DFT results

The (221) surface plane of Hf-Zn compound HfZn (Pm-3m, no. 221) was studied in r²SCAN, where its work function equals 4.00 eV.
Within r²SCAN, the Ca-Co-Pt-Sn compound CaCo2Pt10Sn3 (P4/mmm, no. 123) is found to have a magnetic moment of 0.00 μB/atom.
Within r²SCAN+rVV10, Rb2LiCuMg2Te4 (C222, no. 21) is found to have a magnetic moment of 0.00 μB/atom.
Within HSE, Cu3TaSe2S2 (Pmn21) is found to have a calculated band gap of 1.57 eV.